Calculated properties

lead(IV) sulfide (space group I4/mcm), biaxial ε_∥ = +0.5%, (100) plane
functional: DFT (r2SCAN)
V/N: 23.9 Å³ per atom

O8Ti3V (space group C222), uniaxial strain ∥ [100]: -1%
functional: PET-OMat-S (machine-learned potential)
V/N: 11.7 Å³ per atom